Simulation summary

With r2SCAN meta-GGA, we obtain for Rb₂TcI₆ (No. 225) a r²SCAN-calculated μ_0M_s of 0.00 T.

With r2SCAN meta-GGA, we obtain for Rb₃CrF₆ (No. 225) a r²SCAN-calculated μ_0M_s of 0.19 T.

Calculations on MnP-type CoAs with r2SCAN meta-GGA yield a r²SCAN-calculated μ_0M_s of 0.15 T.

Calculations on Zn2AlCr3Te8 (R-3m) with r2SCAN meta-GGA yield a r²SCAN-calculated μ_0M_s of 0.00 T.

Calculations on Cs2TcI6 (P-3m1) with r2SCAN meta-GGA yield a r²SCAN-calculated μ_0M_s of 0.00 T.